DFT results

r²SCAN + spin-orbit coupling gives Pt2SeS (P-4m2) (remark: The undoped crystal's own electrons and holes change the coefficient by 10 μV/K or more up to 10¹⁹ per cm³ at 600 K and up to 10²⁰ at 900 K, and the second set's often at heavier doping and lower temperature too. Those values hang on the gap, and on giving electrons and holes the same relaxation time. r2SCAN usually makes a gap too narrow. HSE06 gives these bands a gap of 1.38 eV) a undoped Seebeck coefficient with scattering by density of states (300 K) of -41 μV/K, a undoped Seebeck coefficient with scattering by density of states (600 K) of -252 μV/K and a undoped Seebeck coefficient with scattering by density of states (900 K) of -244 μV/K. r²SCAN + spin-orbit coupling gives tetragonal ordered CdGe0.5Si0.5As2 (I-4) (remark: The undoped crystal's own electrons and holes change the coefficient by 10 μV/K or more up to 10¹⁸ per cm³ at 900 K, and the second set's often at heavier doping and lower temperature too. Those values hang on the gap, and on giving electrons and holes the same relaxation time. r2SCAN usually makes a gap too narrow. HSE06 gives these bands a gap of 1.01 eV) a undoped Seebeck coefficient with scattering by density of states (600 K) of -516 μV/K and a undoped Seebeck coefficient with scattering by density of states (900 K) of -334 μV/K. r²SCAN + spin-orbit coupling predicts that monoclinic In2F3 (C2/m) has a undoped Seebeck coefficient with scattering by density of states (600 K) of -688 μV/K and a undoped Seebeck coefficient with scattering by density of states (900 K) of -463 μV/K. r²SCAN + spin-orbit coupling predicts that tetragonal NaPdPS4 (I4/mcm) (remark: The undoped crystal's own electrons and holes change the coefficient by 10 μV/K or more up to 10¹⁸ per cm³ at 900 K, and the second set's often at heavier doping and lower temperature too. Those values hang on the gap, and on giving electrons and holes the same relaxation time. r2SCAN usually makes a gap too narrow. HSE06 gives these bands a gap of 2.25 eV) has a undoped Seebeck coefficient with scattering by density of states (900 K) of -482 μV/K. r²SCAN + spin-orbit coupling predicts that La2BiO5 (P21/c) (remark: The undoped crystal's own electrons and holes change the coefficient by 10 μV/K or more up to 10²⁰ per cm³ at 300 K, up to 10²⁰ at 600 K and up to 10²¹ at 900 K, and the second set's often at heavier doping and lower temperature too. Those values, of which some even have their sign reversed, hang on the gap, and on giving electrons and holes the same relaxation time. r2SCAN usually makes a gap too narrow. HSE06 gives these bands a gap of 0.11 eV) has a undoped Seebeck coefficient with scattering by density of states (300 K) of 14 μV/K, a undoped Seebeck coefficient with scattering by density of states (600 K) of 14 μV/K and a undoped Seebeck coefficient with scattering by density of states (900 K) of 12 μV/K. r²SCAN + spin-orbit coupling predicts that rhombohedral BiZnO3 (R3) (remark: The undoped crystal's own electrons and holes change the coefficient by 10 μV/K or more up to 10¹⁸ per cm³ at 600 K and up to 10¹⁹ at 900 K, and the second set's often at heavier doping and lower temperature too. Those values, of which some even have their sign reversed, hang on the gap, and on giving electrons and holes the same relaxation time. r2SCAN usually makes a gap too narrow. HSE06 gives these bands a gap of 1.46 eV) has a undoped Seebeck coefficient with scattering by density of states (600 K) of -651 μV/K and a undoped Seebeck coefficient with scattering by density of states (900 K) of -446 μV/K. r²SCAN + spin-orbit coupling predicts that In2Te2Se (I41md) has a undoped Seebeck coefficient with scattering by density of states (900 K) of 143 μV/K. r²SCAN + spin-orbit coupling predicts that trigonal ordered Mg0.2Zn0.8O (P3m1) has a undoped Seebeck coefficient with scattering by density of states (900 K) of -817 μV/K.